Task: estimate the SG4 result for AgLi₂AsTe₄ in No. 121.
Answer: formation energy -0.21 eV/atom

Task: estimate the r²SCAN+D4 result for C12H4F4Cl2O2 in P-1 (remark: doubtful: it includes the strain energy of another functional's geometry).
Answer: formation energy -0.45 eV/atom